DFT results

## LaZr2Si (space group Cmcm)
MACE-MPA-0 (machine-learned potential) results
min. optical phonon freq. at Γ (imag. as negative): 48.75 1/cm

## Sn₂GeC (space group P-6m2)
PET-OMAD-S (machine-learned potential) results
min. optical phonon freq. at Γ (imag. as negative): 18.21 1/cm

## BeCu2GeS4 (space group I-4)
PET-OMat-S (machine-learned potential) results
min. optical phonon freq. at Γ (imag. as negative): 80.24 1/cm

## C6H4ClNO2 (space group P1)
r2SCAN+D3(BJ) results
min. optical phonon freq. at Γ (imag. as negative): 69.40 1/cm

## intermetallic YCu₂Al₃ (space group P6/mmm)
GGA-PBEsol results
min. optical phonon freq. at Γ (imag. as negative): 123.9 1/cm

## intermetallic Fe₂Pd₇ (space group P-31m)
MACE-MPA-0 (machine-learned potential) results
min. optical phonon freq. at Γ (imag. as negative): 74.92 1/cm

## HfVO4 (space group C2/m)
PET-OMat-S (machine-learned potential) results
min. optical phonon freq. at Γ (imag. as negative): 83.20 1/cm

## sodium niobium oxide Na₃NbO₈ (space group I-42m)
r²SCAN results
min. optical phonon freq. at Γ (imag. as negative): -62.33 1/cm
average high-frequency dielectric constant: 2.754
n∞ (orientational average): 1.660

## calcium iron oxide CaFe₇O₁₂ (space group Im-3)
SevenNet-0 (machine-learned potential) results
remark: not the ground state
min. optical phonon freq. at Γ (imag. as negative): -112.5 1/cm

## intermetallic Sc₂ZrIn (space group P4/mmm)
HSE12s results
min. optical phonon freq. at Γ (imag. as negative): 112.4 1/cm

## calcium iron cobalt carbide CaFeCoC₂ (space group I-4m2)
HISS results
min. optical phonon freq. at Γ (imag. as negative): 128.1 1/cm

## C10H20MgO12 (space group P-1)
rVV10 results
min. optical phonon freq. at Γ (imag. as negative): 52.59 1/cm

## Ga₂BP₂As (space group I-4m2)
PET-OMat-S (machine-learned potential) results
min. optical phonon freq. at Γ (imag. as negative): 78.76 1/cm

## intermetallic La₂Rh₄FeBi₃ (space group P-4m2)
PET-OMat-S (machine-learned potential) results
remark: not the ground state
min. optical phonon freq. at Γ (imag. as negative): 39.12 1/cm

## yttrium silver telluride YAgTe₂ (space group C2/m)
PET-OMAD-S (machine-learned potential) results
min. optical phonon freq. at Γ (imag. as negative): 41.41 1/cm

## Cs₂TeCl₄Br₂ (space group I4/mmm)
GGA-PBEsol results
min. optical phonon freq. at Γ (imag. as negative): 28.98 1/cm
average high-frequency dielectric constant: 3.655
n∞ (orientational average): 1.912
birefringence n∥ − n⊥ relative to the optic axis: 0.098

## Cu2MnGa (space group Fm-3m)
MACE-MPA-0 (machine-learned potential) results
min. optical phonon freq. at Γ (imag. as negative): 125.4 1/cm

## Al₂TaN₃O (space group Immm)
HISS results
min. optical phonon freq. at Γ (imag. as negative): -517.5 1/cm

## Sr₂SbI (space group R-3m)
PET-OMat-S (machine-learned potential) results
min. optical phonon freq. at Γ (imag. as negative): 41.66 1/cm

## MgIrRhAl (space group F-43m)
GGA-PBEsol results
min. optical phonon freq. at Γ (imag. as negative): 175.8 1/cm

## intermetallic TaCoNi₂Al₄ (space group P4/mmm)
PET-OMat-S (machine-learned potential) results
min. optical phonon freq. at Γ (imag. as negative): 82.08 1/cm

## barium lanthanum aluminum oxide BaLaAlO₄ (space group Imma)
SevenNet-0 (machine-learned potential) results
min. optical phonon freq. at Γ (imag. as negative): -173.8 1/cm

## yttrium zirconium arsenide Y₃ZrAs₄ (space group Cmmm)
r²SCAN results
min. optical phonon freq. at Γ (imag. as negative): 99.58 1/cm

## Sn2BiAsSe5 (space group Cmc21)
PET-OMAD-S (machine-learned potential) results
min. optical phonon freq. at Γ (imag. as negative): -56.17 1/cm

## cesium rubidium silver arsenide CsRbAgAs (space group P2₁/m)
MACE-MPA-0 (machine-learned potential) results
min. optical phonon freq. at Γ (imag. as negative): 43.78 1/cm

## calcium hafnium oxide Ca₂HfO₄ (space group I4/mmm)
BLYP results
min. optical phonon freq. at Γ (imag. as negative): -120.6 1/cm

## Si₃Ge₂Sn (space group I-4m2)
SevenNet-0 (machine-learned potential) results
min. optical phonon freq. at Γ (imag. as negative): 66.54 1/cm

## alpha-Mg₂V₂O₇ (space group P2₁/c), under uniaxial strain of -3% in the [010] direction
GGA-PBEsol results
min. optical phonon freq. at Γ (imag. as negative): 106.4 1/cm

## Pd6Cd (space group R-3)
MACE-MPA-0 (machine-learned potential) results
min. optical phonon freq. at Γ (imag. as negative): 40.77 1/cm

## Al4B3N6P (space group R3m)
PET-OMat-S (machine-learned potential) results
min. optical phonon freq. at Γ (imag. as negative): 76.37 1/cm

## C₁₈H₈B₂N₄O₄ (space group P-1), at p = 3 GPa
rVV10 results
min. optical phonon freq. at Γ (imag. as negative): 40.72 1/cm

## RhCo2Ni (space group Pmm2)
MACE-MPA-0 (machine-learned potential) results
min. optical phonon freq. at Γ (imag. as negative): 113.9 1/cm